First-principles data

Compound  Symmetry  Case  Functional  Remark  Result
reaction Rh(hfac)* → Rh* + hfac* on Rh(111)  -  hfac: hexafluoroacetylacetonate  rev-vdW-DF2  -  Rh-O distance in the transition state (breaking bond) 2.72 Å; magnitude of the transition state's imaginary frequency (rigid slab) 35 cm-1; net Bader charge on the adsorbate in the transition state -0.97 e; zero-point correction to the forward barrier -0.01 eV
hydroxylated monoclinic ZrO2(-111), with 2.3 terminal OH, 2.3 bridging OH and 2.3 H2O per nm²  -  band of the bend of OH bonded to Zr (3 modes per cell), 1.3 nm² cell  r2SCAN+rVV10  not checked against measurements  infrared intensity (per cell, field normal to the surface) 39 km/mol
dried amorphous SiO<sub>2</sub> surface exposing strained silicon atoms and bearing 1.4 free OH groups per square nanometer  -  band of the symmetric Hf-Cl stretch of Cl bonded to Hf (one mode per cell) at the reacting site after the step O-H* + HfCl4 → O-HfCl3* + HCl, 1.5 nm² surface cell  r2SCAN+rVV10  such values missed their lab check in r2SCAN+rVV10; one small patch, and a learned potential made the glass; the product may have lower forms  harmonic wavenumber 379 cm-1
OH adlayer on the Si-terminated Mo<sub>5</sub>Si<sub>3</sub> (110) facet  -  supercell area of 1.01 nm²  optB88-vdW//rev-vdW-DF2  not checked against measurements; at best metastable in rev-vdW-DF2  mean formation energy per adsorbate (15.9 per nm², against H2O(g) and H2(g)) -0.77 eV
amorphous InGaZnO4  -  13 O atoms (those within 4 Å of the defect) at an O vacancy holding one H (charge -1; as H on metal; the missing O was bonded to 1 In, 2 Ga and 1 Zn; nearest metals Ga at 2.0 Å, Zn at 2.0 Å, Ga at 2.2 Å, In at 2.4 Å and Zn at 3.3 Å)  r2SCAN  not checked against measurements; a learned potential made the glass; it may ionize in a larger cell; metals trap two of the electrons, and in HSE06 such forms are almost never as stable as charge +1; without the cell's charged background, about 0.2 eV higher per unit of positive charge  mean initial-state O 1s binding-energy shift (relative to the same atoms without the defect) -0.07 eV
an isolated pair of neutral C and La atoms  -  lowest electronic state found, classical scattering by the repulsive part of the potential, by centre-of-mass energy  scalar-relativistic r2SCAN  not checked against measurements  momentum-transfer cross section (at 100 eV) 2.90 Å²; momentum-transfer cross section (at 300 eV) 1.69 Å²; momentum-transfer cross section (at 1000 eV) 0.799 Å²; momentum-transfer cross section (at 3000 eV) 0.352 Å²
CuAl  C2/m, #12  Co incorporated on the Al sublattice, Al site, Wyckoff position 4i, nearest neighbor Cu at 2.50 Å, β = 125°  r2SCAN  -  relaxation volume (240-site supercell) -2.0 Å³; distance from the defect atom to the nearest Cu atom 2.51 Å; displacement of the Co defect atom from the center of its site 0.06 Å; Bader charge of the Co defect atom 0.09 e; local magnetic moment of the Co defect atom along the cell's 1.88 μB
SiC (silicon carbide)  P6<sub>3</sub>mc, #186  4H, uniaxial tensile stress along [10-10]  r2SCAN  -  strain energy (at 1% tensile strain) 1.6 meV/atom; strain energy (at 2.5% tensile strain) 9.8 meV/atom; strain energy (at 5% tensile strain) 38.0 meV/atom; strain energy (at 7.5% tensile strain) 82.8 meV/atom; strain energy (at 10% tensile strain) 141.8 meV/atom; strain energy (at 12.5% tensile strain) 212.3 meV/atom
cleavage of the CH–S bond in gas-phase HCS  -  -  ωB97M-V//ωB97X-D3(BJ)  not checked against measurements  bond dissociation energy at 0 K 6.04 eV
film of SiO<sub>2</sub> on (110) Si<sub>0.75</sub>Ge<sub>0.25</sub> fully strained to Si  -  Si atom (bonded to 3 O at 1.63 to 1.64 Å and 1 Si at 2.55 Å; 1.4 Å from the defect's centre; 4.5 Å into the amorphous SiO2 from the interface) at an O vacancy (charge 0; 5.5 Å into the amorphous SiO2 from the interface) in a stack  PBEsol ΔSCF on HSE06 geometries  atoms' shifts narrowly missed their lab check; one small model of the interface; the frozen core made Si's shifts 12% too large in test molecules  core-level Si 2p binding-energy shift (relative to the same atom without the defect) -0.53 eV; initial-state part of the Si 2p shift (relative to the same atom without the defect) 0.01 eV; final-state (screening) part of the Si 2p shift (relative to the same atom without the defect) -0.54 eV
single La atom inserted into an amorphous SiN:H network with 20 at.% H  -  q = +3, midgap Fermi level, mean over the most stable site in each supercell  r2SCAN+rVV10 on r2SCAN geometries  not checked against measurements; the glass is a bond-switching model; the guest binds to a flaw of the glass in some cells  solution energy (against bulk La) -0.77 eV; solution energy (against a free La atom) -4.98 eV
reaction Ru(C2H5)(Cp)* → Ru(C2H5)* + (Cp)* on Ru(10-11)  -  -  rev-vdW-DF2  the barrier may be far too high, as the path may not begin at the reactant's lowest pose  Ru-C distance in the transition state (breaking bond) 2.29 Å; magnitude of the transition state's imaginary frequency (rigid slab) 12 cm-1; net Bader charge on the adsorbate in the transition state -0.58 e; zero-point correction to the forward barrier -0.01 eV
pseudomorphic Rh/MgO(100) with a clean substrate surface  -  -  rev-vdW-DF2  the same calculation in r2SCAN+rVV10 missed its lab check on wetting  energy per atom to add monolayer 1 from the unstrained bulk metal (negative if it wets) 2.44 eV; energy per atom to add monolayer 2 from the unstrained bulk metal -0.08 eV; energy per atom to add monolayer 3 from the unstrained bulk metal 0.23 eV; change in surface energy from the first monolayer, against the bulk metal 4.45 J/m²; binding energy per atom of the first monolayer against free atoms (positive if bound) 3.67 eV
a-Al<sub>2</sub>O<sub>3</sub> with an OH site density of 7.2 sites/nm²  -  reaction Hthd → thd* + H* (by O-H scission; Hthd = 2,2,6,6-tetramethyl-3,5-heptanedione (enol)), surface cell area 2.22 nm², p = 10 Pa  transition-state theory on rev-vdW-DF2//r2SCAN+rVV10  this method missed its lab check on sticking probabilities; one patch of a glass that a learned potential made; the product can fall back, so it assumes a further step that takes 1 s; the slab has a lower form; with estimated vibrations  log10 of the net rate per site in s⁻¹, ignoring competing reactions (150 °C) -11.6; log10 of the net rate per site in s⁻¹, ignoring competing reactions (250 °C) -12.4; log10 of the net rate per site in s⁻¹, ignoring competing reactions (350 °C) -12.9; log10 of the net rate per site in s⁻¹, ignoring competing reactions (450 °C) -13.3
Ga<sub>2</sub>O<sub>3</sub> in the amorphous state  -  O atom (of a hydroxyl; neighbours Ga at 1.88 Å (which has 5 O), Ga at 1.92 Å (5 O); H at 1.012 Å; 1.01 Å from the defect) at interstitial H (charge -1; as a hydroxyl; nearest metals Ga at 2.0 Å, Ga at 2.5 Å, Ga at 2.5 Å, Ga at 3.1 Å and Ga at 3.7 Å)  HSE06 on r2SCAN geometries  such values missed their lab check; a learned potential made the glass; metals trap two of the electrons, and in HSE06 such forms are almost never as stable as charge +1  quadrupole coupling C_Q of ¹⁷O 5.94 MHz; field-gradient asymmetry η 0.72
Σ51 (117)[1-10] symmetric tilt grain boundary in fcc Cu  -  -  LAK + Landauer transport  the same calculation in r2SCAN missed its lab check  specific resistance 0.127 fΩ m²; mean electron reflection probability 12.5 %; Landauer conductance per area 0.9814 ×10¹⁵ S/m²